Computed values

Formula  System  Method  Bader charge of O (ground state) [e]  Bader charge of O (with the core hole, counting its charge) [e]
α-quartz SiO2(10-10) with 7.6 vicinal silanols per nm²  surface O atom (bonded to H and Si; accepting an H bond from O, donating an H bond to O; 0.3 Å below the surface's top heavy atom; one of 5 alike)  r2SCAN on r2SCAN+rVV10 geometries  -1.48  -0.88